Calculated properties

At the ωB97M-V//PBE0-D3(BJ) level, the gas-phase reaction AlMe3(OMe2) → AlMe3 + Me2O (remark: this method missed its lab check) shows a bond dissociation enthalpy at 298 K of 83.5 kJ/mol, a Gibbs energy of reaction at 298 K and 1 bar of 35 kJ/mol, a Gibbs energy of reaction at 500 K and 1 bar of 4 kJ/mol and a Gibbs energy of reaction at 700 K and 1 bar of -27 kJ/mol.
According to r2SCAN-D4//PBE0-D3(BJ), the gas-phase reaction ZnMe(NHEt) → ZnMe + NHEt (remark: not checked against measurements) has a bond dissociation enthalpy at 298 K of 301.1 kJ/mol.
According to r2SCAN-D4//PBE0-D3(BJ), the gas-phase reaction Se(hmds)2 → Se(hmds) + hmds (hmds: bis(trimethylsilyl)amido) (remark: not checked against measurements) has a bond dissociation enthalpy at 298 K of 209.1 kJ/mol.
At the r2SCAN-D4//PBE0-D3(BJ) level, the gas-phase reaction RhCp(CO)(thf) → RhCp(CO) + THF (thf: tetrahydrofuran) (remark: not checked against measurements; the program warned about an electronic state; a ground state's spin is unsure) shows a bond dissociation enthalpy at 298 K of 97.0 kJ/mol.
According to CCSD(T)//PBE0-D3(BJ), the gas-phase reaction RuCl4 → RuCl3 + Cl (remark: not checked against measurements; a ground state's spin is unsure; the program warned about an electronic state) has a bond dissociation enthalpy at 298 K of 246.8 kJ/mol.
According to PBE0-D3(BJ), the gas-phase reaction InMe2I → InMe2 + I (remark: not checked against measurements) has a bond dissociation enthalpy at 298 K of 306.1 kJ/mol and a reaction entropy at 298 K and 1 bar of 132 J/(mol K).
According to CCSD(T)//PBE0-D3(BJ), the gas-phase reaction MoCl5(py) → MoCl5 + pyridine (py: pyridine) has a bond dissociation enthalpy at 298 K of 113.2 kJ/mol.
At the PBE0-D3(BJ) level, the gas-phase reaction WCl5(OH2) → WCl5 + H2O (remark: this method missed its lab check; spin-orbit coupling is treated only roughly) shows a bond dissociation enthalpy at 298 K of 57.1 kJ/mol and a reaction entropy at 298 K and 1 bar of 122 J/(mol K).
At the ωB97M(2)//PBE0-D3(BJ) level, the gas-phase reaction RhI2 → RhI + I (remark: not checked against measurements; a ground state's spin is unsure; spin-orbit coupling is treated only roughly) shows a bond dissociation enthalpy at 298 K of 193.9 kJ/mol.
According to r2SCAN-D4//PBE0-D3(BJ), the gas-phase reaction GeCl4(AsH3) → GeCl4 + AsH3 (remark: not checked against measurements; a ligand is only loosely held) has a bond dissociation enthalpy at 298 K of 2.1 kJ/mol.
At the r2SCAN-D4//PBE0-D3(BJ) level, the gas-phase reaction MoCl2(OiPr)3 → MoCl(OiPr)3 + Cl shows a bond dissociation enthalpy at 298 K of 315.0 kJ/mol.
At the PBE0-D3(BJ) level, the gas-phase reaction PtMe2(PMe3)2 → PtMe(PMe3)2 + Me (remark: not checked against measurements) shows a bond dissociation enthalpy at 298 K of 274.9 kJ/mol and a reaction entropy at 298 K and 1 bar of 192 J/(mol K).
At the ωB97M(2)//PBE0-D3(BJ) level, the gas-phase reaction TaF5(NHMe2) → TaF5 + HNMe2 (remark: not checked against measurements) shows a bond dissociation enthalpy at 298 K of 152.7 kJ/mol.
At the PBE0-D3(BJ) level, the gas-phase reaction Ru(EtCp)Me(CO)2 → Ru(EtCp)(CO)2 + Me (remark: not checked against measurements) shows a bond dissociation enthalpy at 298 K of 226.1 kJ/mol and a reaction entropy at 298 K and 1 bar of 169 J/(mol K).
According to ωB97M-V//PBE0-D3(BJ), the gas-phase reaction HfCl3(NiPr2) → HfCl3 + NiPr2 (remark: not checked against measurements) has a bond dissociation enthalpy at 298 K of 407.3 kJ/mol, a Gibbs energy of reaction at 298 K and 1 bar of 349 kJ/mol, a Gibbs energy of reaction at 500 K and 1 bar of 308 kJ/mol and a Gibbs energy of reaction at 700 K and 1 bar of 267 kJ/mol.
According to ωB97M(2)//PBE0-D3(BJ), the gas-phase reaction WF5Cl → WF5 + Cl has a bond dissociation enthalpy at 298 K of 321.2 kJ/mol.
According to r2SCAN-D4//PBE0-D3(BJ), the gas-phase reaction Si(OMe)3(OSiH3) → Si(OMe)3 + OSiH3 (remark: not checked against measurements) has a bond dissociation enthalpy at 298 K of 560.7 kJ/mol.
At the CCSD(T)//PBE0-D3(BJ) level, the gas-phase reaction SnF4(PMe3) → SnF4 + PMe3 (remark: not checked against measurements) shows a bond dissociation enthalpy at 298 K of 125.2 kJ/mol.
According to r2SCAN-D4//PBE0-D3(BJ), the gas-phase reaction Al(iBu)3 → Al(iBu)2 + iBu (remark: not checked against measurements) has a bond dissociation enthalpy at 298 K of 301.8 kJ/mol.
According to r2SCAN-D4//PBE0-D3(BJ), the gas-phase reaction AlCl(NH2)2 → AlCl(NH2) + NH2 (remark: not checked against measurements) has a bond dissociation enthalpy at 298 K of 422.7 kJ/mol.
At the ωB97M-V//PBE0-D3(BJ) level, the gas-phase reaction RuF2 → RuF + F (remark: not checked against measurements; unsure, as CCSD(T) disagrees; spin-orbit coupling is treated only roughly) shows a bond dissociation enthalpy at 298 K of 501.8 kJ/mol, a Gibbs energy of reaction at 298 K and 1 bar of 463 kJ/mol, a Gibbs energy of reaction at 500 K and 1 bar of 437 kJ/mol and a Gibbs energy of reaction at 700 K and 1 bar of 411 kJ/mol.
According to CCSD(T)//PBE0-D3(BJ), the gas-phase reaction ZrCl3(OPh) → ZrCl3 + OPh (remark: not checked against measurements) has a bond dissociation enthalpy at 298 K of 414.9 kJ/mol.
According to r2SCAN-D4//PBE0-D3(BJ), the gas-phase reaction HfF4(NH2Me) → HfF4 + MeNH2 (remark: not checked against measurements) has a bond dissociation enthalpy at 298 K of 108.8 kJ/mol.
At the CCSD(T)//PBE0-D3(BJ) level, the gas-phase reaction BMe2(acac) → BMe2 + acac (acac: acetylacetonato) (remark: not checked against measurements) shows a bond dissociation enthalpy at 298 K of 548.7 kJ/mol.
According to ωB97M-V//PBE0-D3(BJ), the gas-phase reaction TiCl → Ti + Cl (remark: a ground state's spin is unsure) has a bond dissociation enthalpy at 298 K of 424.0 kJ/mol, a Gibbs energy of reaction at 298 K and 1 bar of 396 kJ/mol, a Gibbs energy of reaction at 500 K and 1 bar of 377 kJ/mol and a Gibbs energy of reaction at 700 K and 1 bar of 357 kJ/mol.
According to CCSD(T)//PBE0-D3(BJ), the gas-phase reaction BCl3(PMe3) → BCl3 + PMe3 has a bond dissociation enthalpy at 298 K of 119.7 kJ/mol.
According to CCSD(T)//PBE0-D3(BJ), the gas-phase reaction SnCl4(thf) → SnCl4 + THF (thf: tetrahydrofuran) (remark: not checked against measurements) has a bond dissociation enthalpy at 298 K of 52.4 kJ/mol.
At the ωB97M(2)//PBE0-D3(BJ) level, the gas-phase reaction AlH2(OEt) → AlH2 + OEt (remark: not checked against measurements) shows a bond dissociation enthalpy at 298 K of 486.0 kJ/mol.
At the ωB97M(2)//PBE0-D3(BJ) level, the gas-phase reaction SiF3(SMe) → SiF3 + SMe (remark: not checked against measurements) shows a bond dissociation enthalpy at 298 K of 389.4 kJ/mol.
According to ωB97M(2)//PBE0-D3(BJ), the gas-phase reaction MoEt5 → MoEt4 + Et has a bond dissociation enthalpy at 298 K of 138.7 kJ/mol.
According to ωB97M(2)//PBE0-D3(BJ), the gas-phase reaction Si(vinyl)F3 → SiF3 + vinyl (remark: not checked against measurements) has a bond dissociation enthalpy at 298 K of 455.2 kJ/mol.
At the r2SCAN-D4//PBE0-D3(BJ) level, the gas-phase reaction Ru(C2Me2)(CO)4 → Ru(CO)4 + butyne (C2Me2: 2-butyne, butyne: 2-butyne) (remark: this method missed its lab check) shows a bond dissociation enthalpy at 298 K of 114.2 kJ/mol.